With HSE06, we obtain for Li on Ga's site next to O on N's site in wurtzite GaN (P63mc) (charge 0, spin 1/2, about Cs symmetry, nucleus: Ga with 4 N at 1.93 to 1.95 Å, 1.94 Å from the atom with the most spin) a C_Q(⁶⁹Ga) of 12.1 MHz, a η_EFG of 0.10, a Voronoi spin population of the atom of -0.004 electrons, a s-orbital spin population in the atom's PAW sphere of -0.006 electrons, a p-orbital spin population in the atom's PAW sphere of -0.010 electrons and a N_d↑ − N_d↓ in the atom's PAW sphere of 0.009 electrons.
Calculations on the Ti_Mo + B_i defect complex in Mo (molybdenum) (Im-3m) (108-site supercell, 1.98 Å apart, sharing 4 host neighbours, B beside 5 Mo) with r2SCAN yield a nearest B–Mo separation of 1.98 Å.
Calculations on a Ni atom occupying a Cd lattice site in sphalerite-type cadmium telluride with HSE06 (remark: this method missed its lab check on levels) yield a zero-phonon energy for hole capture at a centre of charge -1 of 1.04 eV, a relaxation energy for hole capture in charge state -1 of 0.17 eV, an average phonon energy for hole capture in charge state -1 of 14 meV, a lower bound to the Huang-Rhys S factor for hole capture at a centre in charge state -1 of 12.5, a classical hole capture barrier (q = -1) of 1.12 eV and a photoluminescence peak energy for radiative recombination of a valence-band hole with the defect in charge state -1 of 0.87 eV.
Calculations on Ti diffusion by exchange with a vacancy in Nb2N (diniobium nitride) (P-31m) (on Nb's site, paired with a vacancy of Nb) with RPBE on r²SCAN geometries (remark: not checked against measurements; activation energies built on it missed their lab check) yield an activation energy for migration within the (001) plane of 2.99 eV, an upper limit on the migration energy for diffusion in all three dimensions of 3.47 eV and an energy of the highest solute–vacancy exchange transition state above the lowest-energy solute–vacancy pair of 2.58 eV.
With RPBE//rev-vdW-DF2, we obtain for the splitting of surface-bound CH3CH(CH3)OH into surface-bound CH3C(CH3)OH and H on the iridium (111) surface already carrying 1.9 cyclopentadienyl ligands per square nanometer (1.61 nm² cell) (remark: the layer has a lower arrangement that the search missed; it binds differently on the clean surface; the clean surface's cell may differ in width) a difference in gas-referenced transition-state energy between the covered and clean surfaces (covered − clean) of 0.41 eV.
Calculations on an In atom (bonded to 5 O at 2.03 to 2.36 Å) in amorphous In-Ga-Zn-O (In:Ga:Zn = 4:1:1) (defect-free, quenched sample 6) with HSE06 on r²SCAN geometries (remark: such values missed their lab check, which had only other elements; a learned potential made the glass) yield a ¹¹⁵In quadrupole coupling C_Q (eQV_zz/h) of 295 MHz.
Calculations on a parallel bilayer of GaSe-type AlSe on HfSe2 in AbC AbbA stacking (sites lettered from the bottom, anions in capitals, strained to a common lattice) with rev-vdW-DF2 (remark: not checked against measurements; sensitive to the choice of valence shells) yield a vdW gap d_vdW (atomic plane to atomic plane) of 3.112 Å.
With r²SCAN+rVV10, we obtain for the band of the C-H stretch of CH3 bonded to N (the 2nd highest in wavenumber of 3 such; one mode per cell) at the reacting site after the step N-H* + Hf(NMe2)4 → N-Hf(NMe2)3* + HNMe2 on a-Si3N4 surface (4.3 NH2 nm⁻², 4.3 NH nm⁻²) (1.2 nm² cell) (remark: not checked against measurements; one small patch, and a learned potential made the glass; the product may have lower forms) an absolute IR intensity A per cell (E-field perpendicular to the surface) of 1.1 km/mol.
With HSE06, we obtain for a Cu interstitial next to a N atom occupying an O lattice site in alpha-aluminium oxide (R-3c) (charge +3, spin 3/2, about C1 symmetry, nucleus: O with 4 Al at 1.90 to 2.09 Å and 1 Cu at 1.98 Å, 3.9 Å from the atom with the most spin) a p-orbital spin population in the atom's PAW sphere of 0.070 electrons.
With r2SCAN, we obtain for an O atom (bonded to 2 Ga and 1 Zn; 2.82 Å from the defect) at an O vacancy with one H 2.8 Å away (charge -1; as H on metal; the missing O was bonded to 3 Ga; the metals nearest to the vacant site are Ga at 1.5 Å, Ga at 1.6 Å, Ga at 2.5 Å, Zn at 3.3 Å and Zn at 3.7 Å) in amorphous Ga-Zn oxide (Ga:Zn = 1:2) (remark: not checked against measurements; a learned potential made the glass; metals trap two of the electrons, and in HSE06 such forms are almost never as stable as charge +1; without the cell's charged background, about 0.2 eV higher per unit of positive charge; with the core hole its sign may differ) an initial-state O 1s core-level binding energy shift relative to the O average in the defect-free film of -0.07 eV and a ΔE_B(O 1s, initial state) with respect to the same site in the defect-free cell of -0.04 eV.
With r2SCAN, we obtain for an O atom (bonded to 1 In, 1 Ga and 2 Zn at 1.90 to 2.20 Å) in amorphous In-Ga-Zn-O (In:Ga:Zn = 2:1:3) (defect-free, quenched sample 6) (remark: such values missed their lab check; a learned potential made the glass) a ¹⁷O quadrupole coupling constant (C_Q) of 2.40 MHz and a quadrupolar asymmetry of 0.70.
Calculations on an Au atom occupying a Rh lattice site in RhAl (rhodium aluminide) (Pm-3m) with r2SCAN yield an Au Bader charge of -1.92 e, a magnetic moment on the Au atom of 0 μB, a relaxation volume of 5.6 Å^3, a nearest Au–Al separation of 2.65 Å and a nearest Au–Rh separation of 2.98 Å.
Calculations on the reactant complex of the gas-phase protolysis RuOF4 + (CH3)2NNH2 → RuO(CH3N(CH3)NH)F3 + HF (singlet) with ωB97X-D3(BJ) yield a S − ΣS(free reactants) at 298 K, 1 bar of -185.5 J/(mol K) and a total Hirshfeld charge of the reactant 1 fragment of -0.33 e.
Calculations on an O atom (bonded to 3 In and 1 Zn; 3.26 Å from the defect) at an O vacancy with one H 2.6 Å away (charge -1; as H on metal; the missing O was bonded to 3 In; the metals nearest to the vacant site are In at 1.9 Å, In at 2.2 Å, In at 2.3 Å, In at 2.9 Å and Zn at 3.2 Å) in amorphous In-Ga-Zn-O (In:Ga:Zn = 10:1:1) with r2SCAN (remark: such values missed their lab check; a learned potential made the glass; it may ionize in a larger cell; metals trap two of the electrons, and in HSE06 such forms are almost never as stable as charge +1) yield a ¹⁷O quadrupole coupling constant (C_Q) of -2.05 MHz and a quadrupolar asymmetry of 0.22.
Calculations on a Ga atom (bonded to 4 O; 2.39 Å from the defect) at an O vacancy holding two H (charge +2; as one H on metal and a hydroxyl; the missing O was bonded to 2 In, 1 Ga and 1 Zn; nearest metals Zn at 1.8 Å, Ga at 1.9 Å, In at 2.8 Å, In at 2.8 Å and In at 3.2 Å) in amorphous In-Ga-Zn-O (In:Ga:Zn = 3:2:1) with r2SCAN (remark: such values missed their lab check; a learned potential made the glass) yield a NQCC C_Q for Ga-71 of -7.8 MHz and a quadrupolar asymmetry of 0.51.
Calculations on magnesium-doped tetragonal ZrO2 (P42/nmc), 3.12% of cation sites, with O vacancies on 1.56% (compensating) plus 1.56% (uncompensated) of O sites (stress-free, one quasi-random Zr31MgO62 cell) with r²SCAN+rVV10 yield a mean net Bader charge of Mg of 1.77 e, a mean net Bader charge of Zr of 2.66 e and a mean net Bader charge of O of -1.36 e.
Calculations on an ordered monolayer of the thiol C11H24OS (R-SH → RS* + H*, R = 11-hydroxyundecyl, H* on a surface anion) on adsorbate-free wurtzite-structure ZnO(10-10) (2.98 molecules per nm², 1 per cell) with rev-vdW-DF2 yield a total number of gauche linkages in the tails of 0 per cell, a ⟨N_bonds⟩ (molecule–surface) of 2 per molecule and an average length of the bonds between the molecule's sulfur and surface zinc of 2.42 Å.
With HSE06, we obtain for Ag on Si's site in alpha-quartz SiO2 (P3221) (charge +1, spin 1, about C1 symmetry, nucleus: Si with 4 O at 1.59 to 1.70 Å, 1.7 Å from the atom with the most spin, mean of 2 alike) (remark: a lower, rearranged state exists; may be spin-contaminated; the isotropic part lacks core polarization) a ²⁹Si principal hyperfine coupling constant (smallest in magnitude) of 16.1 MHz, a ²⁹Si hyperfine parameter A_2 (principal values ordered by magnitude) of 17.5 MHz and a ²⁹Si HF tensor principal value A_ii (largest in magnitude) of 17.9 MHz.
Calculations on Ni(EtCp)2 adsorbed on Al/Ni-terminated NiAl(110) precovered with 7.3 CH3 per nm² (1.64 nm² cell) with optB88-vdW//rev-vdW-DF2 (remark: the same calculation in rev-vdW-DF2 missed its lab check on clean surfaces) yield a surface binding energy of the adsorbate, E_b (negative if bound) of -0.96 eV and a change in E_ads with respect to the pristine surface (positive = less strongly bound) of 0.18 eV.
With PBEsol on rescaled r²SCAN geometries, we obtain for an extra Cl atom in amorphous Ru70Ta30 (in one cell, at the most stable site, with nearby atoms Ru 2.32, Ru 2.35, Ru 2.46, Ta 2.50, Ta 2.59, Ta 2.62 Å away, without zero-point energy) (remark: not checked against measurements; a learned potential made the glass) an E_sol (most stable site, per atom, vs. Cl2 gas) of 0.48 eV.
Calculations on Co(CO)4 on Al/Co-terminated CoAl(110) with 14.3 preadsorbed Al atoms/nm² (0.91 nm² cell) with r²SCAN+rVV10//rev-vdW-DF2 (remark: the same calculation in rev-vdW-DF2 missed its lab check on clean surfaces; an adsorbed state may be short-lived; it may split as it lands; the clean surface was searched harder than the layer; the slab's lower magnetic state isn't used) yield a change in E_ads with respect to the pristine surface (positive = less strongly bound) of 1.62 eV.
With HSE06, we obtain for N_O defect near the interface between amorphous Al2O3 and the amorphous InGa3Zn2O8 beneath it (0.7 Å into the amorphous Al2O3 from interface 1, at a site bonded to 3 Al) (remark: one site in one model) a net spin magnetic moment in charge state -1 of 0.00 μB, a minimum bond length at the N atom (N–Al bond), charge state -1 of 1.810 Å and an IAO charge of the N atom, charge state -1 of -1.13 e.
Calculations on W on Ga's site with added H near the interface of amorphous SiO2 on amorphous InGaZnO4 (0.3 Å into the amorphous InGaZnO4 from interface 1) with HISS (remark: one site in one model; the passivant doesn't stay bonded at the defect; its depth differs with its charge; not checked against measurements) yield a H binding energy at fixed charge state q = +3 (free-atom reference, positive = bound) of 3.97 eV, a H binding energy at fixed charge state q = +2 (free-atom reference, positive = bound) of 3.65 eV and a H binding energy with E_F at the conduction band edge of a-InGaZnO4 (free-atom reference, positive = bound) of 2.88 eV.
With HSE06, we obtain for Na on Ca's site next to Na on Ca's site in CaF2 (Fm-3m) (in its lowest form at each charge) (remark: the spin is unsure; the supercell may bias an open shell's anisotropy; not checked against measurements) a lowest principal value of the force dipole tensor at defect charge q = +1, Fermi level at the top of the valence band (positive when it dilates the crystal) of -3.2 eV, a second-largest principal value of the elastic dipole tensor P_ij at q = +1 with the Fermi level at the valence band edge (positive sign for expansion) of 7.3 eV and a largest principal value of the elastic dipole tensor in charge state +1 with the Fermi level at the VBM (positive for lattice expansion) of 9.4 eV.